First-principles data

Formula  Symmetry  Case  Theory  Remark  d(V–Al) of the most stretched bond at tensile strain ε = 0% [Å]  d(V–Al) of the most stretched bond at tensile strain ε = 1% [Å]  d(V–Al) of the most stretched bond at tensile strain ε = 2.5% [Å]  d(V–Al) of the most stretched bond at tensile strain ε = 5% [Å]  d(V–Al) of the most stretched bond at tensile strain ε = 7.5% [Å]  d(V–Al) of the most stretched bond at tensile strain ε = 10% [Å]
tetragonal VAl3 (vanadium trialuminide)  I4/mmm, No. 139  tI8 D0₂₂, stretched along [100] under uniaxial stress  r²SCAN  run without spin, though a magnetic state lies lower at the highest stress  2.782  2.797  2.820  2.860  2.902  2.946